Crystal; Symmetry; System; Functional; Remark; DFT-r2SCAN energy of side-by-side CH4 dissociation products [eV]
(102)-oriented tetragonal ordered BaHf0.5Zr0.5N2 surface; P4/nmm; -; r²SCAN; on (102), C next to Hf, H to N; -0.70
LaRuGe; P4/nmm; (001) surface; r²SCAN; on (001), next to La; 0.48